DFT results

Formula  Space group  Theory  Formation energy [eV per atom]  measured
triclinic Lu3O4  P-1  DFT-r2SCAN  -3.60  -
La4CuTi2O11  Amm2  DFT-HSE06  -3.07  -
rhombohedral PtMn3Si4  R3  DFT-r2SCAN  -0.33  -
AlC3N5  Pmmn  r2SCAN+rVV10  -0.18  -
triclinic Al3BiTe6  P-1  r2SCAN+rVV10  -0.41  -
Ge2Se3  C2  r2SCAN+rVV10  -0.24  -
tetragonal Mn7Se8  P-4m2  DFT-r2SCAN  -0.77  -
triclinic MoRuIn2Se6  P1  r2SCAN+rVV10  -0.59  -
trigonal Bi2SnBe  P3m1  r2SCAN+rVV10  0.04  -
tetragonal AuMnTiP  P4/nmm  r2SCAN+rVV10  -0.76  -
cubic Fe5Nb4Sb4  P-43m  DFT-r2SCAN  -0.10  -
cubic AlAuMn2  Fm-3m  DFT-r2SCAN  -0.23  -
tetragonal CaF2 (calcium fluoride)  P42/mnm  r2SCAN+U  -4.18  CaF2 (Fm-3m): formation enthalpy = -290.3 kcal/mol, or -4.196 eV/atom
monoclinic Pt2ZrScGeAs  P21/m  r2SCAN+D4  -1.13  -
triclinic CrInBr7  P-1  r2SCAN+U+rVV10  -0.88  -
triclinic AlIn2AsP2  P1  r2SCAN+rVV10  -0.46  -
triclinic Au3SbSe4  P-1  r2SCAN+rVV10  -0.13  -
orthorhombic LiSiB6  Cmce  DFT-r2SCAN  -0.23  -
trigonal IrLaCl  P-3m1  r2SCAN+rVV10  -1.67  -
monoclinic TaScO3S  Cm  r2SCAN+rVV10  -2.96  -
triclinic P2O2Te  P1  r2SCAN+rVV10  -1.15  -
monoclinic ZrHfFeS5  P21/m  r2SCAN+rVV10  -1.46  -
Ir3MoO8  Immm  DFT-r2SCAN  -1.24  -
hexagonal RuW2C  P63/mmc  DFT-r2SCAN  -0.02  -
triclinic RhGa2CuS5  P1  DFT-r2SCAN  -0.73  -
monoclinic V7NbTe8  C2/m  r2SCAN+rVV10  -0.57  -
MnSnS2  C2/c  r2SCAN+rVV10  -0.74  -
monoclinic GeSiS  C2/c  r2SCAN+rVV10  -0.32  -
hexagonal Ga2In4Co6Sc  P6/mmm  DFT-PBEsol  -0.17  -
tetragonal Ga4FeLaGe2  P4/mmm  DFT-r2SCAN  -0.28  -
orthorhombic CuRhSr  Imma  DFT-r2SCAN  -0.20  -
tetragonal Nb2Fe2La3Ca2P2N7  I4/mmm  DFT-r2SCAN  -1.29  -